{"formula": "ordered In₀.₂₅Ga₀.₇₅Sb", "sg": "Pmm2", "xc": "PBEsol", "atomic volume [A^3/atom]": 30.0}
{"formula": "Ca₂AgSi", "sg": "Fm3̄m", "xc": "HSE06", "atomic volume [A^3/atom]": 24.0}
{"formula": "Mg3CdS3Se", "sg": "Cm", "xc": "PBEsol", "atomic volume [A^3/atom]": 23.9}
{"formula": "ordered W₀.₇₅Mo₀.₂₅N", "sg": "Pm", "xc": "PET-MAD-S 1.6 (machine-learned potential)", "atomic volume [A^3/atom]": 11.8}
{"formula": "HfV₂O", "sg": "Cmmm", "xc": "PBEsol", "atomic volume [A^3/atom]": 12.9}
{"formula": "CsH₂I", "sg": "Pmmn", "xc": "PBEsol+D3(BJ)", "atomic volume [A^3/atom]": 27.4}
{"formula": "ordered ZrS₀.₅Se₀.₅Te", "sg": "P3m1", "case": "-0.5% [112̄0] uniaxial strain", "xc": "HSE06+D3(BJ)", "atomic volume [A^3/atom]": 25.2}
{"formula": "VRuRhPt", "sg": "Pmmm", "xc": "PET-OMAD-S (machine-learned potential)", "atomic volume [A^3/atom]": 13.5}